First-principles data

Q: What does r²SCAN give for Ta2MnNi6Ga3 (space group No. 139)?
A: The ΔEf is -0.35 eV/atom.

Q: What does r²SCAN give for AlMo4N5 (space group No. 6)?
A: The cell volume per atom is 9.7 Å³ per atom.

Task: estimate the r2SCAN+U result for CoPdZrO6 (space group Pc).
Answer: ΔEf -1.71 eV/atom

Task: estimate the r²SCAN result for Ag3Fe3Ga2O3F12 (space group No. 155).
Answer: ΔEf -2.10 eV/atom

Task: estimate the r²SCAN result for MgHfMn2 (space group No. 1).
Answer: magnetic moment per atom 0.00 μ_B/atom

Task: estimate the r2SCAN+U+rVV10 result for MnRuO3(SO4) (space group C2221).
Answer: maximum on-site magnetic moment 3.94 μB, Js 0.00 T and energy of the lowest non-ferromagnetic order relative to the ferromagnetic state -89 meV per magnetic atom

Q: What does r²SCAN give for Mg3VNiCu (space group No. 216)?
A: The magnetic moment per atom is 0.16 μ_B/atom.

Task: estimate the an optimally tuned hybrid result for CaF2 (space group No. 225).
Answer: theoretical band gap Eg 12.57 eV
Measurements on it find a band gap of 12.11 eV (fluorite, 298 K).

Task: estimate the r²SCAN result for BaO (space group P6222).
Answer: ΔEf -2.65 eV/atom
Experiment gives BaO (Fm-3m) a formation enthalpy of -553.5 kJ/mol.

Q: What does r²SCAN give for TaOsIr (space group No. 141)?
A: The cell volume per atom is 15.2 Å³ per atom.

Task: estimate the r²SCAN result for Pb2MgIrO6(100) (space group No. 12).
Answer: E_vac − EF 4.92 eV

Task: estimate the r²SCAN result for SrCr3Si (space group P21/m).
Answer: ΔEf -0.14 eV/atom